According to DFT-r2SCAN, C₁₈H₁₆N₂O₄ (P1̄, #2) (remark: doubtful) has an effective mass of electrons of 3.13 m₀.

At the DFT-r2SCAN level, As2 O6 U1 (P3̄m1, #164) (remark: doubtful) shows an effective mass of electrons of 3.06 m₀.

According to EV93, C₆H₂₂Br₄N₂Sn (P1̄, #2) (at 4 GPa) has an effective mass of electrons of 1.41 m₀.

At the DFT-HSE06 level, La2 O6 Sn1 Sr1 (R3, #146) (+2% biaxial strain in the (0001) plane, other dimensions held) shows an effective mass of electrons of 0.49 m₀.